First-principles data

α-quartz SiO2(10-10) with 7.6 vicinal silanols per nm², after replacing 2.3 OH per nm² by Cl, 1.31 nm² cell by HSE06//r2SCAN+rVV10 → valence-band maximum (VBM) of the upper half-slab on the absolute vacuum scale -9.14 eV, local LUMO energy in the slab's upper half (vacuum level as zero) -1.18 eV
silicon (111) surface, initially bare with a (2×2) adatom and rest-atom structure, with 15.6 × 10¹⁴ Br atoms/cm² adsorbed, 1.53 nm² cell by HSE06//r2SCAN+rVV10 (remark: a rebuilt layer, which a real surface needn't reach; r2SCAN+rVV10 missed its lab check on level shifts) → valence-band maximum (VBM) of the upper half-slab on the absolute vacuum scale -6.27 eV, local LUMO energy in the slab's upper half (vacuum level as zero) -4.84 eV
initially bare tetragonal SrTiO3(001), SrO-ended, after replacing 2.5 O per nm² by S, 1.21 nm² cell by r2SCAN+rVV10 → valence-band maximum (VBM) of the upper half-slab on the absolute vacuum scale -5.59 eV, local LUMO energy in the slab's upper half (vacuum level as zero) -3.41 eV
GaN(10-10), with one F on each top Ga and one H on each top N, after replacing 1.0 N per nm² by 3 F each, 0.99 nm² cell by HSE06//r2SCAN+rVV10 (remark: a rebuilt layer, which a real surface needn't reach) → valence-band maximum (VBM) of the upper half-slab on the absolute vacuum scale -8.65 eV, local LUMO energy in the slab's upper half (vacuum level as zero) -5.17 eV
initially unpassivated In$_{0.5}$Ga$_{0.5}$As(110) with chlorine adsorbed to an areal density of 12.3 atoms/nm², 1.46 nm² cell by r2SCAN+rVV10 (remark: a rebuilt layer, which a real surface needn't reach; the alloy is an ordered stand-in; this method missed its lab check on level shifts) → valence-band maximum (VBM) of the upper half-slab on the absolute vacuum scale -6.70 eV, local LUMO energy in the slab's upper half (vacuum level as zero) -5.62 eV
β-Si$_3$N$_4$(10$\bar{1}$0) slab with 0.8 HBr adsorbed per nm² of its initially bare face, 1.32 nm² cell by HSE06//r2SCAN+rVV10 (remark: a rebuilt layer, which a real surface needn't reach) → valence-band maximum (VBM) of the upper half-slab on the absolute vacuum scale -5.80 eV, local LUMO energy in the slab's upper half (vacuum level as zero) -2.84 eV
rearranged model of amorphous Al$_2$O$_3$ with OH termination in which chlorine replaces 3.6 OH groups per square nanometer, 1.11 nm² cell by HSE06//r2SCAN+rVV10 (remark: a rebuilt layer, which a real surface needn't reach; one patch of a glass that a learned potential made) → valence-band maximum (VBM) of the upper half-slab on the absolute vacuum scale -8.45 eV, local LUMO energy in the slab's upper half (vacuum level as zero) -3.01 eV
initially bare wurtzite ZnO(10$\bar{1}$0) after replacing 1.5 O per nm² by 2 Cl apiece, 1.34 nm² cell by r2SCAN+rVV10 → valence-band maximum (VBM) of the upper half-slab on the absolute vacuum scale -6.64 eV, local LUMO energy in the slab's upper half (vacuum level as zero) -5.15 eV